Formula; Symmetry; Case; Theory; Remark; Result
gas-phase reaction ZnCl(OMe) → ZnCl + OMe; -; -; CCSD(T)//PBE0-D3(BJ); not checked against measurements; reaction enthalpy for bond cleavage at 298 K 357.1 kJ/mol
removal of one chlorine atom from an isolated GeF3Cl molecule to leave GeF3; -; -; r2SCAN-D4//ωB97X-D3(BJ); not checked against measurements; bond dissociation energy at 0 K 3.92 eV
post-reaction complex in the gas-phase reaction of SiCl(CH3)3 with Si(O)(OSiH3)3 to give SiCl(CH2)(CH3)2 and Si(OH)(OSiH3)3; -; "doublet; second reactant: a molecular model of a non-bridging oxygen, which is an Si-O radical; surface modeled: silica"; ωB97X-D3(BJ); -; "ΔS(298 K, 1 bar) relative to separated reactants -185.2 J/(mol K); overall charge on the first reactant's atoms by Hirshfeld (stockholder) partitioning 0.26 e; Nα − Nβ on the first reactant fragment 0.99"
the gas-phase dissociative electron attachment e⁻ + Sn(vinyl)3 → Sn(vinyl)2 + C2H3⁻; -; -; ωB97M-V//ωB97X-D3(BJ); not checked against measurements; thermochemical onset at 0 K 1.15 eV
gas-phase ligand-exchange intermediate (reactants TiBr4 + Al(CH3)3, products Ti(CH3)Br3 + Al(CH3)2Br); -; singlet state, old and new bonds both present; ωB97M-V//ωB97X-D3(BJ); not checked against measurements; 298 K enthalpy referenced to the isolated reactants -24.9 kJ/mol
lanthanum-doped wurtzite AlN, 8.33% of cation sites, column-ordered along the c direction; -; no external stress, supercell composition Al44La4N48; DFT-r2SCAN; the same calculation in r2SCAN+rVV10 missed its lab check; "ε∞ (E ⊥ c) 4.66; high-frequency dielectric constant parallel to the c axis 4.73"
trimethylsilylated α-cristobalite SiO2(101) (2.4 OSiMe3/nm², 2.4 OH/nm²); -; "surface O atom (bonded to Si, and to Hf of the adsorbate; 3.3 Å below the adsorbate-free surface's top heavy atom) beside the adsorbed product of the step O-H* + HfCl4 → O-HfCl3* + HCl, adsorbed at an areal density of 0.61/nm²"; HSE06 ΔSCF on r2SCAN+rVV10 geometries; "its lab check passed, but had no case like this; one of several forms of this termination; the product may have lower forms"; "O 1s XPS binding energy referred to the vacuum level of the surface before adsorption and calibrated to a single measured peak 536.81 eV; O 1s BE shift from the substrate signal -0.42 eV"
Si–O bond cleavage in the silicon oxynitride cluster model Si(OSiH3)2(NH2)-OSiH3 by HF in aqueous solution; -; 3 additional explicit water molecules, 1 M etchant, associative mechanism; B3LYP-D4/C-PCM; "this method missed its lab check; probably overstates the barrier, as another protonated group would leave first"; free energy rise between the two structures that determine the ωB97M-V barrier (25 °C) 47.7 kJ/mol
gaseous 1-C6H12; -; name: 1-hexene; ωB97X-D3(BJ); -; ZPE 4.539 eV
amorphous HfO2 with 6.7 OH per nm²; -; "reaction O-H* + Hf(MeCp)2Me(OMe) → O-Hf(MeCp)2Me* + MeOH (Hf(MeCp)2Me(OMe) = methoxo(methyl)bis(methylcyclopentadienyl)hafnium) at a full inhibitor layer of butanethiol (bound by BuSH + OH* → C4H9S* + H2O; 3.3 per nm²), less one molecule per cell,, 1.19 nm² cell, gas at 10 Pa"; transition-state theory on optB88-vdW//r2SCAN+rVV10; "not checked against measurements; one patch of a glass that a learned potential made; with estimated vibrations"; "Arrhenius activation energy of the surface reaction starting from the adsorbed state at 250 °C 0.41 eV; log10 of the rate constant from the adsorbed state in s⁻¹ at 250 °C 6.4; log10 kr (reverse reaction, kr in s⁻¹) at 250 °C 9.9; Arrhenius activation energy for product desorption into the gas phase at 250 °C 0.61 eV; base-10 logarithm of the product desorption rate constant in s⁻¹ at 250 °C 9.8; lg of the reactive collision probability at the surface at 250 °C -2.3"
Al(acac)I2 adsorbed on Al/Co-terminated CoAl(110); -; acac: acetylacetonate; optB88-vdW//rev-vdW-DF2; "the same calculation in rev-vdW-DF2 missed its lab check on binding energies; an adsorbate has partly split; some starts fell apart, so it may be short-lived"; "harmonic free energy of adsorption at 10 Pa and 200 °C -1.80 eV; harmonic free energy of adsorption at 10 Pa and 300 °C -1.51 eV; harmonic free energy of adsorption at 10 Pa and 400 °C -1.23 eV"
the gas-phase dissociative ionization e⁻ + MoCp2Br → MoCpBr + Cp⁺ + 2 e⁻; -; -; r2SCAN-D4//ωB97X-D3(BJ); not checked against measurements; thermochemical onset at 0 K 11.68 eV
free pair of neutral fluorine and krypton atoms; -; classical trajectories on the repulsive branch of the lowest potential curve found, at the stated c.m. energy; scalar-relativistic ωB97M-V; not checked against measurements; "cross section for momentum transfer at an energy of 100 eV 2.71 Å²; cross section for momentum transfer at an energy of 300 eV 1.64 Å²; cross section for momentum transfer at an energy of 1000 eV 0.795 Å²; cross section for momentum transfer at an energy of 3000 eV 0.356 Å²"
monoclinic (P21/c) HfO2 with Ba on 3.12% of the cation sites and compensating vacancies on 1.56% of the O sites; -; clamped to the polar phase's (001) plane at +3% biaxial strain, in its own lowest orientation, one quasi-random Hf31BaO63 cell; DFT (LDA); not checked against measurements; "mean static relative permittivity at constant strain 18.1; static relative permittivity perpendicular to the film, strain fixed, long and twofold axes in-plane 19.7; tr(ε∞)/3 4.94; smallest principal static relative permittivity, strain-clamped 15.4; intermediate principal component of the static permittivity tensor (clamped) 18.9; maximum principal static dielectric constant, strain-clamped 19.8"
a single Au adatom on Cu(111) under 1.5% of biaxial tension; -; -; r2SCAN+rVV10; not checked against measurements; adatom migration barrier for hopping in the most favourable direction 0.070 eV
gas-phase dissociative electron attachment e⁻ + SnCl3(OSiMe3) → SnCl3⁻ + OSiMe3; -; -; r2SCAN-D4//ωB97X-D3(BJ); not checked against measurements; thermochemical onset at 0 K -0.35 eV
amorphous In-Ga-Zn-O (In:Ga:Zn = 10:1:1); -; O atom (bonded to 2 In and 1 Ga at 1.84 to 2.26 Å), quenched sample no. 4, free of defects; HSE06 on r2SCAN geometries; "such values missed their lab check; a learned potential made the glass"; electric quadrupole coupling constant C_Q of the O-17 nucleus 5.66 MHz
the gas-phase dissociative electron attachment e⁻ + SiMe2(OEt) → SiMe2⁻ + OEt; -; -; r2SCAN-D4//ωB97X-D3(BJ); "not checked against measurements; a structure keeps a stray imaginary mode"; thermochemical onset at 0 K 3.17 eV
Si segregated at the Σ5 (210)[001] symmetric tilt grain boundary in fcc Ir; -; solute concentration at the boundary of 1 atom/0.83 nm²; DFT-PBEsol; the same calculation in r2SCAN missed its lab check; ΔE_seg for the most stable segregation site, bulk Ir substitutional reference (negative = attractive) -1.28 eV
defective TiO2 (structure type α-PbO2) with 1 O missing and 1 Ti substituted by Be in 16 f.u.; -; lowest-energy configuration found, zero stress, space group P1; r2SCAN+rVV10; "not checked against measurements; the α-PbO2-type cell is partly reconstructed; the α-PbO2-type cell's phonons weren't tested"; "shortest lattice parameter 4.546 Å; second-largest lattice parameter 4.911 Å; longest cell parameter 5.482 Å; Vf.u. 30.59 Å^3; largest displacement magnitude u_max from ideal positions 1.26 Å"
O penetration TS at NiAl(110) (Al/Ni-terminated); -; weakest-bound O_ads of 7 per cell (10.0 atoms nm⁻²), between its minimum-energy sites on the surface and in the first 2.15 Å below, coadsorbates staying on the surface; rev-vdW-DF2; the saddle leads to a state with another adatom moved; "perpendicular height of oxygen measured from the outermost atoms of the clean surface 0.87 Å; distance from the oxygen atom to its nearest aluminum neighbor 1.76 Å; distance from the oxygen atom to its nearest nickel neighbor 1.80 Å; r(O···O) to the closest other O in the layer 2.44 Å; Bader charge on O -1.43 e"
polar dissociation of an isolated HfS2 molecule to HfS⁺ and S⁻ by electron impact; -; -; B2GP-PLYP-D3(BJ)//ωB97X-D3(BJ); not checked against measurements; thermochemical onset at 0 K 10.10 eV
CH2C(CH2)NH adsorbed on Ni/Si-terminated NiSi(010) (axes b < a < c); -; -; optB88-vdW//rev-vdW-DF2; the same calculation in rev-vdW-DF2 missed its lab check; ΔEf (vs. CH4(g), NH3(g), H2(g)) 1.65 eV
Al(CH3)2Cl2* dissociation into Al(CH3)Cl2* and CH3* on the Al/Sc-terminated Al3Sc(111) surface; -; -; optB88-vdW//rev-vdW-DF2; this method puts whole depositions too far uphill; reaction energy E_rxn, non-interacting separate adsorbates -0.19 eV
the gas-phase dissociative ionization e⁻ + WCp2H → WCp2⁺ + H + 2 e⁻; -; -; B2GP-PLYP-D3(BJ)//ωB97X-D3(BJ); not checked against measurements; thermochemical onset at 0 K 8.91 eV
monoclinic zirconia; P21/c, monoclinic; ruthenium replacing zirconium, most stable geometry for each charge state; DD-r2SCAN; "the supercell may bias an open shell's anisotropy; not checked against measurements"; "lowest of the three principal elastic dipole components, charge +1, Fermi level pinned to the VBM (positive = lattice dilation) -14.2 eV; middle eigenvalue of the elastic dipole tensor, charge state +1, EF at the valence band maximum (positive for lattice expansion) -3.4 eV; highest principal component of the elastic dipole tensor, P_max (charge state +1, Fermi level at the valence band maximum, positive for expansion of the host) 3.5 eV"
TiI4 adsorbed on silicon (100)-(2×1) terminated with one Cl per dimer atom; -; 0.85 intact molecules per nm²; HSE06-D3//r2SCAN+rVV10; "not checked against measurements; at best metastable, as a reacted form is lower in r2SCAN+rVV10"; E_ads (negative for stable adsorption) -0.63 eV
V2Al5Ge5; Cmcm; r2SCAN structure, axes a < c < b; HSE06 + Boltzmann transport with a constant mean free path; not checked against measurements; "transverse Lorentz-force magnetoresistance Δρ/ρ (mean over three axes, B × MFP = 100 T nm) 2.6 %; transverse Lorentz-force magnetoresistance Δρ/ρ (mean over three axes, B × MFP = 1000 T nm) 51 %; longitudinal orbital MR ratio [ρ(B) − ρ(0)]/ρ(0) at Bℓ = 100 T nm, three-axis mean 0.81 %; longitudinal orbital MR ratio [ρ(B) − ρ(0)]/ρ(0) at Bℓ = 1000 T nm, three-axis mean 14 %"
a single Ru adatom at a B step (with a triangular microfacet), with Si in every third site of its edge, of Ru(0001); -; -; DFT-PBEsol; "functionals disagree on its spin; the added element's arrangement is assumed"; ΔE(terrace → step foot) -0.505 eV
amorphous In-Ga-Zn-O (In:Ga:Zn = 5:1:6); -; O atom (bonded to 1 In and 3 Zn at 1.93 to 2.17 Å), quenched sample no. 3, free of defects; HSE06 on r2SCAN geometries; "such values missed their lab check; a learned potential made the glass"; electric quadrupole coupling constant C_Q of the O-17 nucleus -2.09 MHz
H-covered 4H-SiC(000-1) with bilayer steps, apart from the reacting sites; -; "reaction SiH2(g) → SiH2* (addition to dangling bonds; the Si atom bridges the two sites) at two neighbouring atoms of a step's edge (bare Si and bare Si), surface cell area 2.62 nm²"; ωB97M-V//r2SCAN+rVV10; "not checked against measurements; a structure isn't fully relaxed; its electronic state is in doubt"; reaction energy ΔE, separated reactants → product -4.33 eV
amorphous In-Ga-Zn-O (In:Ga:Zn = 2:2:1); -; "O atom (bonded to 3 In and 1 Ga; 3.79 Å from the defect) at interstitial H (charge -1; as H on metal; nearest metals In at 1.8 Å, In at 1.9 Å, Ga at 2.7 Å, Ga at 3.2 Å and In at 3.4 Å)"; HSE06 on r2SCAN geometries; "such values missed their lab check; a learned potential made the glass; usually not the lowest form at this charge"; electric quadrupole coupling constant C_Q of the O-17 nucleus -3.38 MHz